[SevenNet-l3i5+D3(BJ) (machine-learned potential)] HfSn2SSe5 (Cm): lowest optical phonon at the zone centre (negative if imaginary) = 39.66 cm⁻¹
[MACE-MPA-0 (machine-learned potential)] Ag2CuSn (Pmn21): lowest optical phonon at the zone centre (negative if imaginary) = 57.97 cm⁻¹
[PET-MAD-S 1.6 (machine-learned potential)] ordered Mg0.8Cd0.2Se (R3m): lowest optical phonon at the zone centre (negative if imaginary) = 31.08 cm⁻¹
[PET-OMAD-S (machine-learned potential)] InGaS3 (Cm): lowest optical phonon at the zone centre (negative if imaginary) = 39.58 cm⁻¹